First-principles data

| Crystal | Space group | Theory | Remark | Result |
|---|---|---|---|---|
| tetragonal calcium manganese germanide (CaMn3Ge) | No. 129 | r²SCAN | - | calculated density 4.86 g/cm^3; E_hull (compound itself excluded from the hull) 57 meV/atom; cohesive energy (E_coh) 3.44 eV per atom; DOS(EF) 0.33 per eV per atom |
| trigonal copper scandium titanium sulfide (Cu2ScTiS4) | No. 156 | r²SCAN | - | volume per atom 17.5 A^3/atom |
| Mg2AlNbO6 | R3 | QSGW with the vertex | - | vertex-corrected QSGW band gap 7.02 eV; minimum vertical gap Eg,dir at the vertex-corrected QSGW level 7.02 eV |
| tetragonal niobium monoboride (114) | No. 141 | r²SCAN | - | γ_surf 3.23 J m⁻² |
| tetragonal hafnium gallium nitride (Hf2Ga2N) | No. 129 | r²SCAN | - | theoretical band-gap energy 0.00 eV |
| monoclinic barium manganese fluoride (Ba2MnF7) | No. 14 | r2SCAN+U | - | theoretical Eg (direct) 1.98 eV |
| BiCo2O6 | P-31m | r²SCAN | the magnetic order is undecided | maximum magnetic moment on an individual atom 0.43 μB; μ_0M_s 0.17 T; absolute DOS spin polarization at EF 72 %; energy gain of the FM state over the most stable alternative spin configuration 4 meV per magnetic atom |
| orthorhombic lanthanum ruthenium nitride (La2RuN3) | No. 71 | mBJ | - | mBJ-calculated energy gap Eg 0.37 eV |